Calculated properties

optB88-vdW predicts that S_{Br} in Br2CuO2Sr2 (I4/mmm, #139) (on 1 of 10 sublattice sites) has a density of states within about 0.4 eV of the Fermi level of 0.192 states/eV per atom.
PBE+D3(BJ) predicts that an isolated sheet of ordered InSe0.5S0.5 (P3m1, #156) (2 layers thick) has a theoretical smallest direct gap of 1.281 eV.